DFT results

K2HgO2 (I4/mmm) by r2SCAN+rVV10 => magnetic moment 0.0 μB per atom
PbAlI5 (P4/n) by r2SCAN+rVV10 => magnetic moment 0.0 μB per atom
BaBr2Cl4 (P2/m) by r²SCAN => magnetic moment 0.0 μB per atom
VSbO4 (Pnna) by r²SCAN => magnetic moment 0.0 μB per atom